Computed values

We ran r²SCAN+U on trirutile iron(II) tantalate and found that its mean combined spin moment of each Fe atom and the polarization it induces is 4 μB.
We ran DFT-r2SCAN on Ho2SbO2 (I4/mmm) and found that its minimum holmium–oxygen bond distance d_min is 2.20 Å and its minimum holmium–antimony bond distance d_min is 3.48 Å.
We ran DFT-r2SCAN on Zr3VZn8 (R3m) and found that its formation energy per atom is -0.3 eV per atom.
We ran DFT-r2SCAN on La2Pd3P4 (P-4m2) and found that its La-site Vzz is -2.39 ×10²¹ V/m², its lanthanum electric field gradient (EFG) asymmetry parameter is 0.95, its La quadrupolar coupling constant CQ (absolute value) is 11.9 MHz and its position of the highest-frequency peak in the lanthanum NQR spectrum is 2.30 MHz.
When La2GeSi3 (Fmmm) is calculated with DFT-r2SCAN, the nearest-neighbour Si–Si distance is 2.36 Å, the minimum germanium–silicon bond distance d_min is 2.47 Å and the minimum lanthanum–silicon bond distance d_min is 3.19 Å.
We ran DFT-r2SCAN on La6RhO12 (R-3) and found that its mean combined spin moment of each Rh atom and the polarization it induces is 3 μB.
When NaFe2I8 (C2/m) is calculated with r²SCAN+U+rVV10, the DOS(EF) (with SOC) is 0.37 per eV per atom.
When La4Cu3Sb8 (P-4m2) is calculated with r²SCAN+rVV10, the DOS(EF) is 0.33 per eV per atom.